First-principles data

When Fe dopant on the Si lattice site at the Shockley partial with 90° between its line and Burgers vector in Si (silicon) in Fd-3m (Burgers vector 1/6⟨112⟩, line along ⟨110⟩, glide plane (111), core structure: glide set, with the single-period reconstruction, one defect per 15.4 Å of line) is calculated with r2SCAN, the distance from Fe to its nearest atom (in the bulk, charge -1) is 2.37 Å, the Löwdin charge of Fe (in the bulk, charge -1) is 0.96 e and the Hirshfeld moment of Fe (in the bulk, charge -1) is 3.45 μB.
We ran r2SCAN on interstitial Fe at the 30° Shockley partial in Ge in Fd-3m (Burgers vector 1/6⟨112⟩, line along ⟨110⟩, glide plane (111), core structure: glide set, with its core atoms paired along the line, one defect per 16.1 Å of line) and found that its distance from Fe to its nearest atom (at the core, charge -1) is 2.33 Å, its Löwdin charge of Fe (at the core, charge -1) is 0.78 e, its Hirshfeld moment of Fe (at the core, charge -1) is 2.73 μB, its distance of its best site from the core's centre (charge -1) is 1.0 Å and its excess Voronoi volume of its best site in the clean core (charge -1) is 1.6 %.